{"formula": "free-standing (111) slab of monoclinic (P21/c) ZrO2 with 6 cation layers", "case": "bare slab, 2 Y_Zr + 1 V_O per 49 Å² cell, Y in the topmost cation layer", "xc": "LDA on r2SCAN+rVV10 geometries", "remark": "the same calculation in r2SCAN+rVV10 missed its lab check", "segregation energy from the film's middle (negative if favorable) [eV per Y]": -0.816}
{"formula": "vacancy-compensated Ga-doped Pca2₁ Hf0.25Zr0.75O2, Ga on 12.5% of cation sites and vacancies on 3.12% of O sites", "case": "cell and ions relaxed to zero stress, single Zr21Hf7Ga4O62 SQS cell, single-domain state, 1 along the long axis, 3 along P measured from the fluorite phase", "xc": "r2SCAN+rVV10", "remark": "the polar phase is strongly distorted", "clamped-ion piezoelectric constant e33 [C/m²]": 0.44, "internal-strain part of the piezoelectric constant e33 [C/m²]": -1.86, "clamped-ion elastic constant C33 [GPa]": 432}
{"formula": "clean (100)-oriented MgO surface", "case": "Cl atom (in Cl3Ti; bonded to Ti; Cl-Ti 2.27 Å) of the adsorbed product of the step TiCl4 → TiCl3* + Cl*, adsorbate coverage of 0.71 per nm²", "xc": "r2SCAN on r2SCAN+rVV10 geometries", "remark": "the product may have lower forms", "Bader charge of Cl (ground state) [e]": -0.61, "Bader charge of Cl (with the core hole, counting its charge) [e]": 0.05, "adsorbate's gain of Bader electrons with the core hole (which overstates the charge transfer)": 0.23}
{"formula": "ordered Hf0.5Zr0.5O2", "sg": "Pc, #7", "case": "W-Y pair (W_Hf–Y_Zr), ordered alloy, lowest-energy configuration for each charge state", "xc": "HSE06", "remark": "the supercell may bias an open shell's anisotropy; not checked against measurements", "transition level above the valence band top at a hydrostatic volume change of -1.5% (0/-1) [eV]": 3.758, "transition level above the valence band top at a hydrostatic volume change of +1.5% (0/-1) [eV]": 3.688, "transition level above the valence band top at -2% biaxial strain in the (001) plane (0/-1) [eV]": 3.776, "transition level above the valence band top at -1% strain under uniaxial stress along [100] (0/-1) [eV]": 3.698, "transition level above the valence band top at +1% strain under uniaxial stress along [100] (0/-1) [eV]": 3.736}
{"formula": "reaction Ru(C6H6)(tmm)(g) + 4 CH3CH(CH3)OH(g) → Ru(s) + 4 CH3C(CH2)OH(g) + 5 C2H4(g)", "case": "tmm: trimethylenemethane", "xc": "optB88-vdW//rev-vdW-DF2", "remark": "this method missed its lab check, putting depositions too far uphill", "electronic reaction energy [eV]": 4.14, "reaction free energy with each gas at 1 bar (200 °C) [eV]": 0.35, "reaction free energy with each gas at 1 bar (300 °C) [eV]": -0.35, "reaction free energy with each gas at 1 bar (400 °C) [eV]": -1.05}
{"formula": "clean Si-Co-Si trilayer-terminated CoSi2(111)", "case": "Zr atom (bonded to 3 N and C, and to 3 Co of the surface) of intact adsorbed ZrCp(NMe2)3, adsorbate coverage of 0.91 per nm²", "xc": "r2SCAN ΔSCF on r2SCAN+rVV10 geometries", "remark": "not checked against measurements; partly dissociated, with a bond stretched by over 18%; less sure for a transition metal in a compound", "core-level Zr 3d5/2 binding-energy shift (relative to Zr bonded to 3 N and 5 C in gaseous ZrCp(NMe2)3, after adding the adsorbate-free surface's work function) [eV]": 0.36, "initial-state part of the Zr 3d5/2 shift (relative to Zr bonded to 3 N and 5 C in gaseous ZrCp(NMe2)3, after adding the adsorbate-free surface's work function) [eV]": 2.98, "final-state (screening) part of the Zr 3d5/2 shift (relative to Zr bonded to 3 N and 5 C in gaseous ZrCp(NMe2)3, after adding the adsorbate-free surface's work function) [eV]": -2.62}
{"formula": "ZnInGaO4", "sg": "R3m, #160", "case": "W substitutional on In, ordered host, 1×10²⁰ defects per cm³ in charge state +3, excluding free-carrier scattering", "xc": "r2SCAN + T-matrix and Boltzmann transport", "remark": "this method missed its lab check on dopants that give free carriers; the defect's scattering is probably a little low; the change in the bonds probably reaches beyond the atoms calculated; the real, disordered material conducts heat much less well", "mean phonon-defect scattering rate (1.5 THz) [ns⁻¹]": 49}
{"formula": "the reaction NiCp(NO)* → Ni(cyclo[CCHCHCHCH])(NO)* + H* on Al/Ni-terminated NiAl(110) precovered with 22.4 Ni per nm²", "case": "0.94 nm² cell", "xc": "harmonic transition-state theory on optB88-vdW//rev-vdW-DF2", "remark": "the same calculation in rev-vdW-DF2 missed its lab check on clean surfaces' barriers; the surface itself rearranges; the layer rearranges into a higher form than its reference, and a lower one may exist; may be too fast, as any rise to the separated fragments isn't counted", "log10 of the reaction probability per collision from the gas (300 °C)": 0.0}